Computed values

Formula	Symmetry	Functional	Result
Ba4Bi2S	C2/m	r2SCAN+rVV10	Ba–S nearest-neighbor distance 3.17 angstrom; Ba–Bi nearest-neighbor distance 3.53 angstrom
La1 Sn1 Y2	Cmcm	r²SCAN	Y–Sn nearest-neighbor distance 3.22 angstrom; La–Sn nearest-neighbor distance 3.36 angstrom
Fr1 Hg1 Sn1	Cm	r²SCAN	first-neighbor distance r(Sn–Sn) 2.92 angstrom; Hg–Sn nearest-neighbor distance 2.96 angstrom; Fr–Hg nearest-neighbor distance 3.86 angstrom; Fr–Sn nearest-neighbor distance 3.89 angstrom
C₈H₃Cl₃N₂O₂	P1̄	r2SCAN+rVV10	H–N nearest-neighbor distance 1.01 angstrom; H–O nearest-neighbor distance 1.01 angstrom; C–N nearest-neighbor distance 1.16 angstrom; C–O nearest-neighbor distance 1.26 angstrom; first-neighbor distance r(C–C) 1.38 angstrom; C–Cl nearest-neighbor distance 1.71 angstrom
Ba1 Mg1 Sb2 Sn1	Cmc2₁	r2SCAN+rVV10	Mg–Sb nearest-neighbor distance 2.85 angstrom; Sn–Sb nearest-neighbor distance 3.03 angstrom; Ba–Sb nearest-neighbor distance 3.47 angstrom
Pt3 Rh13	Amm2	r²SCAN	first-neighbor distance r(Rh–Rh) 2.67 angstrom; Rh–Pt nearest-neighbor distance 2.68 angstrom
Mn4 Si2 Zr1	P4₂/mnm	r²SCAN	Mn–Si nearest-neighbor distance 2.40 angstrom; Zr–Si nearest-neighbor distance 2.87 angstrom
Au3 Zn2	Fdd2	r²SCAN	Au–Zn nearest-neighbor distance 2.67 angstrom
O3 Ra1 Tc1	P6₃/mmc	r²SCAN	Tc–O nearest-neighbor distance 2.02 angstrom; Ra–O nearest-neighbor distance 2.95 angstrom
Ag1 Pa1 Pb2 S5	Cmc2₁	r2SCAN+rVV10	Ag–S nearest-neighbor distance 2.46 angstrom; Pa–S nearest-neighbor distance 2.62 angstrom; Pb–S nearest-neighbor distance 2.76 angstrom
Ga4 O8 Pb1 Sr1	Imm2	r²SCAN	Ga–O nearest-neighbor distance 1.83 angstrom; Pb–O nearest-neighbor distance 2.43 angstrom; Sr–O nearest-neighbor distance 2.50 angstrom
Eu1 La2 Si2	P4/mbm	r²SCAN	first-neighbor distance r(Si–Si) 2.41 angstrom; Eu–Si nearest-neighbor distance 3.21 angstrom; La–Si nearest-neighbor distance 3.24 angstrom
ordered Ta₀.₇₅Nb₀.₂₅Mo	P4/mmm	r²SCAN	Nb–Mo nearest-neighbor distance 2.78 angstrom; Ta–Mo nearest-neighbor distance 2.78 angstrom
Cs2K3TlCl6	C2/m	r2SCAN+rVV10	K–Cl nearest-neighbor distance 3.09 angstrom; Tl–Cl nearest-neighbor distance 3.27 angstrom; Cs–Cl nearest-neighbor distance 3.36 angstrom
TiV2S6	C2/m	r2SCAN+rVV10	V–S nearest-neighbor distance 2.32 angstrom; Ti–S nearest-neighbor distance 2.39 angstrom
In7Bi	I4/mmm	r²SCAN	In–Bi nearest-neighbor distance 3.21 angstrom; first-neighbor distance r(In–In) 3.21 angstrom
BaSiP2	C2/c	r2SCAN+rVV10	Si–P nearest-neighbor distance 2.24 angstrom; Ba–P nearest-neighbor distance 3.17 angstrom
Tutton salt Tl₂Ni(SO₄)₂·6H₂O	-	r2SCAN+U	H–O nearest-neighbor distance 0.98 angstrom; S–O nearest-neighbor distance 1.48 angstrom; Ni–O nearest-neighbor distance 2.03 angstrom; Tl–O nearest-neighbor distance 2.79 angstrom
Sc4Sb2N	I4/mmm	r²SCAN	Sc–N nearest-neighbor distance 2.17 angstrom; Sc–Sb nearest-neighbor distance 2.96 angstrom
Mg1 Rh1 Zn4	Pmma	r²SCAN	Rh–Zn nearest-neighbor distance 2.51 angstrom; Mg–Rh nearest-neighbor distance 2.69 angstrom
Cu2 Mg1 Sr2	Immm	r²SCAN	first-neighbor distance r(Cu–Cu) 2.53 angstrom; Mg–Cu nearest-neighbor distance 2.90 angstrom; Sr–Cu nearest-neighbor distance 3.21 angstrom
Ga1 La1 Pt2 Sc1	I4̄m2	r²SCAN	Pt–Ga nearest-neighbor distance 2.67 angstrom; Sc–Pt nearest-neighbor distance 2.67 angstrom; La–Pt nearest-neighbor distance 3.24 angstrom
O7 P2 Ti1	P2₁/c	r²SCAN	P–O nearest-neighbor distance 1.51 angstrom; Ti–O nearest-neighbor distance 1.91 angstrom
Nb1 Rh1 Ta2	P4/mmm	r²SCAN	Ta–Rh nearest-neighbor distance 2.79 angstrom; Ta–Nb nearest-neighbor distance 2.81 angstrom